Calculated properties

Within r²SCAN, Ba2SrCaTi4O12 (I4mm) (remark: doubtful) is found to have an average electron effective mass of 0.65 m_0.

Al2NP (Cm) was studied in PBEsol+D3 (remark: doubtful), where its average electron effective mass equals 0.26 m_0.

Within r2SCAN+rVV10, Ba3Lu2O6 (I4/mmm) is found to have an average electron effective mass of 1.13 m_0.

Within rVV10, a two-dimensional structure of C3NH5Br (P-1) (1 ML) (remark: doubtful) is found to have an average electron effective mass of 2.21 m_0.

ordered BiAsSe2Te0.5S0.5 (P2/m) was studied in rev-vdW-DF2 (remark: doubtful: the gap is so narrow that the bands may be inverted), where its average electron effective mass equals 0.14 m_0.

KRhSSe (C2/m) was studied in GGA-PBEsol (remark: doubtful), where its average electron effective mass equals 0.53 m_0.

Tl2Cu2HfS4 (C2/m) was studied in LDA (remark: doubtful), where its average electron effective mass equals 0.36 m_0.

Within r²SCAN, ordered Mg0.25Hg0.25Zn0.5Te (P3m1) is found to have an average electron effective mass of 0.10 m_0.

Within GGA-PBEsol, Bi3O4Se2Y (Amm2) (remark: doubtful) is found to have an average electron effective mass of 0.58 m_0.

InN3ScY (Pmmn) was studied in LDA, where its average electron effective mass equals 0.38 m_0.

Within GGA-PBEsol, Zn2GeSiAs4 (I-4) (remark: doubtful) is found to have an average electron effective mass of 0.05 m_0.

Within GGA-PBEsol, Cl6KRbZr (I-4) (remark: doubtful) is found to have an average electron effective mass of 2.17 m_0.